Calculated properties

- Eu2 Sr1 Zn1 (space group P4/mmm, no. 123): r²SCAN+rVV10 elongation ratio of the Wulff shape 1, Wulff shape flatness 1.15, Wulff area ratio A_{hkl}/A_total for the dominant form 22 %, average surface energy of the equilibrium crystal shape 0.624 J m-2, formation energy of a 5 nm nanoparticle 0.057 eV/atom, sphericity of the Wulff shape 0.95